Computed values

| crystal | symmetry | method | remark | result |
|---|---|---|---|---|
| C14H38N4NiO10 | P-1 | r²SCAN+rVV10 | - | magnetisation 0.045 T |
| NaSn2(PO4)3 | R-3 | HSE06 | - | theoretical least direct gap 5.82 eV; theoretical band gap with spin-orbit coupling 5.77 eV; theoretical least direct gap with spin-orbit coupling 5.82 eV |
| PrSI | R-3m | r²SCAN+rVV10 shifted to the HSE06 gap | 4f levels left out | onset of direct absorption at 1 per μm 3.61 eV; theoretical onset above band gap 0.33 eV; onset of direct absorption at 10 per μm 4.15 eV; direct absorption at 589 nm 0.00 per μm; efficiency of an ideal solar cell 0.5 μm thick by direct absorption 0.7 % |
| SrCo2Ga | P63/mmc | r²SCAN | - | elastic constant (C11) 192 GPa; elastic constant (C12) 77.8 GPa; elastic constant (C13) 9.8 GPa; elastic constant (C33) 122 GPa; elastic constant (C44) 7.7 GPa |
| Rb2Pu2F7 | Cmmm | r²SCAN | - | sizes of spin moments (with spin-orbit coupling, Pu) 4.64 μB; net spin moment (with spin-orbit coupling) 10.71 μB per formula unit |
| MgHgSi2P4 | I-4 | r²SCAN | - | shear modulus 41.4 GPa; Young's modulus 106 GPa; Poisson ratio 0.28; density 4.01 g/cm³; hydrostatic bulk modulus 82.1 GPa; universal anisotropy index 0.70 |
| Ag2CuRhF6 | P21/c | r²SCAN | - | electrons per atom (filled shells, F 2p) 5.6; band centre from the valence band top (filled shells, F 2p) -6.09 eV |
| Mg2Pt2Ga | C2/c | r²SCAN | - | volume 17.5 Å³ per atom |